First-principles data

compound  space group  theory  result
tetragonal Sr2Cu4GaSn3  P-4m2  DFT (r2SCAN)  quadrupole coupling size (Ga) 19.9 MHz; highest NQR line (Ga) 9.97 MHz
monoclinic NaTaS3  C2/c  DFT (r2SCAN)  mean electron effective mass 2.30 electron masses
hexagonal Zr5GaSn3  P6_3/mcm  DFT (r2SCAN)  electrons per atom (filled shells, Sn 5s) 1.3; band centre from the Fermi level (filled shells, Sn 5s) -7.70 eV; electrons per atom (filled shells, Sn 5p) 2.9; band centre from the Fermi level (filled shells, Sn 5p) -2.53 eV
La2CoSnO6  P21/c  r2SCAN+U  electrons per atom (filled shells, Sn 5s) 0.6; band centre from the valence band top (filled shells, Sn 5s) -6.96 eV; electrons per atom (filled shells, Sn 5p) 0.8; band centre from the valence band top (filled shells, Sn 5p) -4.32 eV; electrons per atom (filled shells, O 2p) 5.0; band centre from the valence band top (filled shells, O 2p) -2.57 eV
monoclinic Rb3TbDy2O6  C2/m  DFT (r2SCAN)  mean electron effective mass 0.58 electron masses
orthorhombic (NH4)2MoS4  Pnma  r2SCAN+rVV10  hole mass (along b) 1.1 m_e; hole mass (along c) 2.3 m_e; hole mass (along a) 10 m_e
NiPtAu  I4mm  DFT (r2SCAN)  formation energy 0.00 eV per atom
triclinic Mg2In3Ga2  P-1  DFT (r2SCAN)  electrons per atom (filled shells, In 5s) 1.2; band centre from the Fermi level (filled shells, In 5s) -5.38 eV; electrons per atom (filled shells, In 5p) 2.2; band centre from the Fermi level (filled shells, In 5p) -3.38 eV; electrons per atom (filled shells, Ga 4s) 1.3; band centre from the Fermi level (filled shells, Ga 4s) -6.45 eV